{"compound": "clean (100)-oriented TiN surface", "system": "trimethylgallium adsorbed on a full inhibitor layer of aniline (bound by aniline → C6H6N* + ½ H2; 4.5 per nm²), less one molecule per cell,, lateral cell area: 1.78 nm²", "method": "optB88-vdW//r²SCAN+rVV10", "remark": "not checked against measurements", "molecular adsorption energy (negative if bound) [eV]": -0.91}
{"compound": "non-crystalline HfO2 with 6.7 surface OH groups per square nanometer", "system": "(cyclopentadienyl)indium adsorbed, lateral cell area: 1.19 nm²", "method": "ωB97M-V//r²SCAN+rVV10", "remark": "not checked against measurements; one patch of a glass that a learned potential made", "molecular adsorption energy (negative if bound) [eV]": -0.96}